Simulation summary

Formula; Theory; Remark; Result
melt-quenched amorphous TiO2-ZrO2 (molar ratio 80:20); r²SCAN with HSE06's shift; a learned potential made the glass; "calculated band gap energy by the Tauc method 4.03 eV; n at 633 nm 2.399"
melt-quenched amorphous Si0.5La0.26Zr0.16B0.08O1.33N0.33; r2SCAN; a learned potential made the glass; static dielectric constant 12.7
melt-quenched amorphous S66As19Ge15; a learned potential; -; "mass density (ρ) 2.648 g/cc; atomic number density ρ0 34.45 atoms/nm³; mean coordination number (MCN) 2.494"
amorphous Ge15Te78Se7; r²SCAN with HSE06's shift; "a learned potential made the glass; this method failed a lab check: Tauc gap, between like materials"; calculated band gap energy by the Tauc method 0.701 eV
melt-quenched amorphous Ge50Te50; r²SCAN with HSE06's shift; "a learned potential made the glass; this method failed a lab check: Tauc gap, between like materials"; calculated band gap energy by the Tauc method 0.408 eV
melt-quenched amorphous Te58Sb35Ge7; r²SCAN with HSE06's shift; "a learned potential made the glass; this method failed a lab check: Tauc gap, between like materials"; calculated band gap energy by the Tauc method 0.642 eV
amorphous Bi37Ta34Zr29 oxide; r²SCAN+rVV10; a learned potential made the glass; "mass density (ρ) 7.677 g/cc; E 88.4 GPa; mean cationic coordination number ⟨CN⟩ 5.94; mean bond distance 2.148 Å; E_form -2.70 eV atom⁻¹"
melt-quenched amorphous SiO2–Y2O3–La2O3 (81.7 mol% SiO2, 10.1 mol% Y2O3, 8.3 mol% La2O3); r²SCAN with HSE06's shift; a learned potential made the glass; n at 633 nm 1.659
melt-quenched amorphous Te32Sb26Ge24Si18; r²SCAN+rVV10; a learned potential made the glass; "mass density (ρ) 5.221 g/cc; E 35.0 GPa; average CN 3.15; mean bond distance 2.641 Å; E_form 0.0984 eV atom⁻¹"
amorphous As50Se25Te25; r²SCAN with HSE06's shift; "a learned potential made the glass; this method failed a lab check: Tauc gap, between like materials"; calculated band gap energy by the Tauc method 1.01 eV
melt-quenched amorphous ZnO–WO3–GeO2 (74 mol% ZnO, 16 mol% WO3, 10 mol% GeO2); r²SCAN+rVV10; a learned potential made the glass; "mass density (ρ) 5.915 g/cc; E 76.3 GPa; mean cationic coordination number ⟨CN⟩ 4.51; mean bond distance 1.946 Å; E_form -1.79 eV atom⁻¹"
amorphous Si65Ba35 oxynitride with 50% N; r²SCAN with HSE06's shift; a learned potential made the glass; "calculated band gap energy by the Tauc method 4.18 eV; n at 633 nm 1.851"
melt-quenched amorphous B35C30H25Si10 (1.457 g/cc); r²SCAN+rVV10; a learned potential made the glass; "E 75.9 GPa; mean bond distance 1.708 Å; E_form 0.193 eV atom⁻¹; pressure (−Tr(σ)/3) -1.8 GPa"
amorphous Si69Al31 oxynitride with 19% N; r2SCAN; a learned potential made the glass; static dielectric constant 5.60
melt-quenched amorphous PbO–TiO2–TeO2 (50 mol% PbO, 44 mol% TiO2, 6 mol% TeO2); r2SCAN; a learned potential made the glass; static dielectric constant 27.7
a-Fe85B10C5; r2SCAN; a learned potential made the glass; "mass density (ρ) 7.434 g/cc; average CN 12.3; mean bond distance 2.515 Å; E_form 0.102 eV atom⁻¹"